Q: What does PBE give for trimolybdenum phosphide (space group #121) (-3.6% (001) biaxial strain)?
A: The average DOS within approximately ±0.4 eV of the Fermi level is 0.683 states/eV per atom.

Task: estimate the PBEsol result for Al<sub>6</sub>Cu<sub>2</sub>Ru (space group #139) (+3% (001) biaxial strain) (remark: doubtful).
Answer: ΔE vs. the undeformed cell 14.10 meV/atom

Q: What does PBEsol give for TiNiTe4 (space group P2/m)?
A: The formation energy per atom is -0.38 eV per atom.

Task: estimate the mBJ result for Al<sub>6</sub>GaBAs<sub>8</sub> (space group #111).
Answer: theoretical bandgap 1.41 eV

Q: What does bond-order (force field) give for ordered CdSe<sub>0.5</sub>Te<sub>0.5</sub> (space group #156) (-3% (0001) biaxial strain)?
A: The ΔE vs. the undeformed cell is 12.53 meV/atom and the mean in-plane stress (negative in compression) is -2.341 GPa.

Task: estimate the PW91 result for ordered Sn<sub>0.5</sub>Si<sub>0.5</sub>O<sub>2</sub> (space group #216) (remark: doubtful).
Answer: hole effective mass (harmonic mean over directions) 2.527 m_0

Q: What does r²SCAN+rVV10 give for hafnium ditelluride (space group #164)?
A: The formation energy per atom is -0.98 eV per atom.

Q: What does LDA (VWN) give for AlMoWTi (space group #216)?
A: The average DOS within approximately ±0.2 eV of the Fermi level is 1.072 states/eV per atom and the ⟨v<sub>F</sub>⟩ is 2.404 10⁵ m/s.

Q: What does PBE give for naquite (iron monosilicide) (-3% strain applied along the [001] axis)?
A: The cell volume per atom is 10.8 Å³/atom.

Q: What does LDA give for Hf2TiNb3N6 (space group P3m1) (+1.5% uniaxial strain along [11-20])?
A: The cell volume per atom is 10.5 Å³/atom.

Task: estimate the RPBE result for hexagonal vanadium diboride (remark: doubtful: it includes the strain energy of another functional's geometry).
Answer: formation energy per atom -0.69 eV per atom
Experiment gives it a formation enthalpy of -48.7 kcal/mol (298 K).

Q: What does PET-OMat-S (machine-learned potential) give for ordered Si<sub>1.5</sub>Ge<sub>1.5</sub>N<sub>4</sub> (space group #6) (+2.4% (001) biaxial strain)?
A: The ΔE vs. the undeformed cell is 15.12 meV/atom and the mean in-plane stress (negative in compression) is 8.527 GPa.

Task: estimate the PBE result for NiAuPtFe (space group #47) (P = 8 GPa).
Answer: magnetic moment per atom 0.00 μB/atom

Q: What does PET-OMat-S (machine-learned potential) give for Pb<sub>4</sub>C<sub>3</sub>Ge (space group #160) (remark: doubtful: it includes the strain energy of another functional's geometry)?
A: The formation energy per atom is 1.22 eV per atom.

Task: estimate the PBE result for YGaN2 (space group P-4m2) (+1.5% uniaxial strain along [001]).
Answer: m<sub>e</sub>* 0.22 m_0

Q: What does PBE give for copper monoselenide (space group #186)?
A: The average DOS within approximately ±0.2 eV of the Fermi level is 0.719 states/eV per atom and the ⟨v<sub>F</sub>⟩ is 4.937 10⁵ m/s.

Q: What does r²SCAN give for Al3P2As (space group Imm2) (remark: doubtful)?
A: The m<sub>e</sub>* is 0.32 m_0.

Task: estimate the r²SCAN+D3(BJ) result for AgAlPCl (space group R3m) (remark: doubtful: it includes the strain energy of another functional's geometry).
Answer: formation energy per atom -0.51 eV per atom

Task: estimate the r²SCAN+rVV10 result for AlInPSb (space group #160).
Answer: average DOS within approximately ±0.2 eV of the Fermi level 0.393 states/eV per atom

Q: What does HSE06 give for PZT 50/50 (space group #123)?
A: The theoretical bandgap is 2.85 eV.

Task: estimate the r²SCAN result for Pb<sub>3</sub>CGe<sub>2</sub> (space group #8).
Answer: average DOS within approximately ±0.4 eV of the Fermi level 0.223 states/eV per atom

Q: What does PBE+D3(BJ) give for Sn<sub>3</sub>ZnO<sub>4</sub> (space group #99)?
A: The m<sub>e</sub>* is 0.49 m_0.

Q: What does PET-OMat-S (machine-learned potential) give for Cu<sub>2</sub>AuAsS<sub>4</sub> (space group #111)?
A: The shear modulus (VRH average) is 19.40 GPa, the Hill Young's modulus E<sub>H</sub> is 53.29 GPa, the C11 is 87.77 GPa, the C12 is 63.99 GPa, the C13 is 61.20 GPa and the C33 is 83.76 GPa.

Task: estimate the HSEsol result for GaBP<sub>2</sub> (space group #156).
Answer: theoretical bandgap 0.69 eV